Simulation summary

Formula; System; Method; Remark; Average Si-O back-bond ICOHP before surface modification (bonds that stay intact, surface Si that receives 1 added F) [eV]; avg. ICOHP (Si–O back bonds, intact), after modification, surface Si bound to 1 added F [eV]
SiO2(101) (α-cristobalite, 4.9 single silanols per nm² as prepared) after adsorption of HF to a coverage of 0.6 per nm²; 1.63 nm^2 surface supercell; r2SCAN+rVV10; from a provisional projection; -9.00; -9.25